cubic BaSnO<sub>3</sub> (No. 221), Zr<sub>Sn</sub>, 1 of 7 replaced by PBEsol → lattice parameter a 4.142 Å, average nearest-neighbor distance at the 6-coordinate dopant site 2.082 Å, change in average atomic volume 0.552 %
scandium gallium aluminum oxide ScGaAl<sub>2</sub>O<sub>6</sub> (No. 146), Si<sub>Ga</sub>, 1 of 4 replaced by PBE (remark: doubtful) → net magnetic moment of the simulation cell (spin only) 0.483 μB, largest local spin magnetic moment μ<sub>spin</sub> 0.074 μB
GaB<sub>6</sub>As (No. 5) by r2SCAN → lattice parameter a 10.51 Å, b 12.92 Å, lattice parameter c 6.270 Å
ordered In<sub>0.2</sub>Ga<sub>0.8</sub>As (100) surface (No. 44), 8.3-Å-thick slab by PBE → surface formation energy 0.53 J/m^2
barium lanthanum hafnium oxide BaLa<sub>2</sub>HfO<sub>6</sub> (No. 14), (001) face, 17.4-Å-thick slab by WC → ionization energy 3.80 eV
SnSb<sub>2</sub>S<sub>2</sub>Te<sub>2</sub> (No. 166) by r2SCAN (remark: doubtful: the average over energy may be far from the value at the Fermi level itself, and can even change the other way) → average DOS within approximately ±0.4 eV of the Fermi level 0.346 states/eV per atom
ordered Hf<sub>0.25</sub>Zr<sub>0.75</sub>O<sub>2</sub> (No. 25), V<sub>O</sub><sup>×</sup> (site 3 of 6), 24-atom cell, μ<sub>i</sub> = μ<sub>i</sub>(pure element) by PBE → E<sub>form</sub> 5.78 eV
intermetallic La<sub>2</sub>MgIn<sub>9</sub> (No. 164), Mg<sub>i</sub><sup>×</sup>, 36-atom cell, μ<sub>i</sub> = μ<sub>i</sub>(pure element) by SevenNet-0 (machine-learned potential) → E<sub>form</sub> 0.15 eV
Si<sub>2</sub>CGe (11-20) surface (No. 156), 5.2-Å-thick slab by r2SCAN → surface formation energy 0.71 J/m^2
ZrO2 (Pca21), neutral Zr vacancy, 24-atom cell by r2SCAN → net magnetic moment of the simulation cell (spin only) 4 μB, largest local spin magnetic moment μ<sub>spin</sub> 0.675 μB
Au (001) surface (No. 139), 5.7-Å-thick slab by PBEsol → E<sub>vac</sub> − E<sub>F</sub> 4.90 eV [measured: Au (fcc, Fm-3m): work function 5.47 eV (single crystal, (001) face)]
strontium silver nickel arsenide SrAgNiAs<sub>2</sub> (No. 119) by PET-OMat-S (machine-learned potential) (remark: without LO-TO splitting) → highest phonon wavenumber at q = 0 (without LO–TO splitting) 207 cm-1
intermetallic TaW (010) surface (No. 74), 4.6-Å-thick slab by LDA → average DOS within approximately ±0.2 eV of the Fermi level 1.197 states/eV per atom
HfMoFe2Sb2 (R3m), (11-20) surface, 6.3 Å film by PBE (remark: doubtful: it includes the strain energy of another functional's geometry) → surface formation energy 1.80 J/m^2
intermetallic HfGa (No. 187) by r2SCAN → average DOS within approximately ±0.2 eV of the Fermi level 0.978 states/eV per atom, mean Fermi speed 4.193 10⁵ m/s
TaWS4 (Pmma), sheet, 1 layer by PBE+rVV10L → E<sub>vac</sub> − E<sub>F</sub> 5.83 eV